{"formula": "the reaction AlH3(N(CH3)3)* → AlH2(N(CH3)3)* + H* on Al/Ni-terminated NiAl(110) precovered with 8.5 CO per nm²", "case": "0.94 nm² cell", "xc": "rev-vdW-DF2", "remark": "the saddle has no imaginary mode on a rigid slab; the layer rearranges into a higher form than its reference, and a lower one may exist", "Al-H separation at the saddle point for the dissociating bond [Å]": 1.96, "Q_ads^TS (Bader, net) [e]": 0.25, "ZPVE correction to the forward barrier height [eV]": -0.01}
{"formula": "reaction AlH3(N(CH3)3)* → AlH2(N(CH3)3)* + H* on Al/Sc-terminated Al3Sc(111) precovered with 6.9 Cl per nm²", "case": "1.16 nm² cell", "xc": "rev-vdW-DF2", "Al-H separation at the saddle point for the dissociating bond [Å]": 2.80, "ν_imag of the transition state (magnitude, slab frozen) [cm⁻¹]": 105, "ZPVE correction to the forward barrier height [eV]": -0.05}
{"formula": "AlH2Br* → AlHBr* + H* on W(110)", "xc": "rev-vdW-DF2", "Al-H separation at the saddle point for the dissociating bond [Å]": 1.91, "ν_imag of the transition state (magnitude, slab frozen) [cm⁻¹]": 215, "Q_ads^TS (Bader, net) [e]": -0.27, "ZPVE correction to the forward barrier height [eV]": -0.04}
{"formula": "reaction AlH(acac)* → Al(acac)* + H* on Ru(0001)", "case": "acac: acetylacetonate", "xc": "rev-vdW-DF2", "Al-H separation at the saddle point for the dissociating bond [Å]": 2.47, "ν_imag of the transition state (magnitude, slab frozen) [cm⁻¹]": 366, "Q_ads^TS (Bader, net) [e]": 0.83, "ZPVE correction to the forward barrier height [eV]": -0.07}
{"formula": "the reaction AlH(CH3)Cl* → Al(CH3)Cl* + H* on Al-terminated RuAl(100)", "xc": "rev-vdW-DF2", "Al-H separation at the saddle point for the dissociating bond [Å]": 3.64, "ν_imag of the transition state (magnitude, slab frozen) [cm⁻¹]": 266, "Q_ads^TS (Bader, net) [e]": -0.46, "ZPVE correction to the forward barrier height [eV]": -0.09}
{"formula": "AlH2F(ads) → AlHF(ads) + H(ads) on Al-terminated Al3Ti(110)", "xc": "rev-vdW-DF2", "Al-H separation at the saddle point for the dissociating bond [Å]": 2.92, "ν_imag of the transition state (magnitude, slab frozen) [cm⁻¹]": 470, "Q_ads^TS (Bader, net) [e]": -1.29, "ZPVE correction to the forward barrier height [eV]": -0.07}
{"formula": "reaction AlH(EtCp)* → Al(EtCp)* + H* on Al/Ir-terminated IrAl(110)", "xc": "rev-vdW-DF2", "remark": "DFT didn't follow the whole path", "Al-H separation at the saddle point for the dissociating bond [Å]": 1.65, "ν_imag of the transition state (magnitude, slab frozen) [cm⁻¹]": 685, "Q_ads^TS (Bader, net) [e]": 0.28, "ZPVE correction to the forward barrier height [eV]": -0.04}
{"formula": "AlHI(ads) → AlI(ads) + H(ads) on Al-terminated Al3Ta(110)", "xc": "rev-vdW-DF2", "Al-H separation at the saddle point for the dissociating bond [Å]": 2.34, "ν_imag of the transition state (magnitude, slab frozen) [cm⁻¹]": 53, "Q_ads^TS (Bader, net) [e]": -0.72, "ZPVE correction to the forward barrier height [eV]": -0.06}
{"formula": "AlHCl2* dissociation to AlCl2* + H* on the CoAl(110) surface exposing both Al and Co", "xc": "rev-vdW-DF2", "Al-H separation at the saddle point for the dissociating bond [Å]": 2.33, "ν_imag of the transition state (magnitude, slab frozen) [cm⁻¹]": 377, "Q_ads^TS (Bader, net) [e]": 0.04}
{"formula": "the reaction AlH2(iPr-amd)* → AlH(iPr-amd)* + H* on Al-terminated θ-CuAl2(001)", "case": "iPr-amd: N,N'-diisopropylacetamidinate", "xc": "rev-vdW-DF2", "Al-H separation at the saddle point for the dissociating bond [Å]": 2.88, "ν_imag of the transition state (magnitude, slab frozen) [cm⁻¹]": 25, "Q_ads^TS (Bader, net) [e]": -0.99, "ZPVE correction to the forward barrier height [eV]": 0.00}
{"formula": "AlH* → Al* + H* on Rh(111)", "xc": "rev-vdW-DF2", "remark": "an earlier saddle may be higher", "Al-H separation at the saddle point for the dissociating bond [Å]": 2.33, "ν_imag of the transition state (magnitude, slab frozen) [cm⁻¹]": 311, "Q_ads^TS (Bader, net) [e]": 1.11, "ZPVE correction to the forward barrier height [eV]": -0.04}
{"formula": "AlH(CH3)Cl* dissociation to Al(CH3)Cl* + H* on the RhAl(110) surface exposing both Al and Rh", "xc": "rev-vdW-DF2", "Al-H separation at the saddle point for the dissociating bond [Å]": 2.67, "ν_imag of the transition state (magnitude, slab frozen) [cm⁻¹]": 269, "Q_ads^TS (Bader, net) [e]": 0.20, "ZPVE correction to the forward barrier height [eV]": -0.04}